First-principles data

| crystal | system | theory | remark | nuclear quadrupole coupling constant C_Q of ¹⁷O [MHz] |
|---|---|---|---|---|
| amorphous InGaZnO4 of low density (5.24 g/cm³) | O atom (bonded to 1 In and 2 Zn at 1.87 to 2.00 Å), defect-free, quenched sample 3 | r2SCAN with semicore states | such values missed their lab check; a learned potential made the glass | 5.13 |